Calculated properties

When Bi4Zn3NiSc in P3 is calculated with r2SCAN+rVV10, the density is 9.03 g/cm³, the energy above competing phases is 82 meV/atom, the cohesive energy is 2.91 eV/atom and the states at Fermi level is 0.21 per eV per atom.
We ran r²SCAN on Al3O5 in C2/m and found that its density is 3.23 g/cm³, its energy above competing phases is 102 meV/atom and its cohesive energy is 6.12 eV/atom.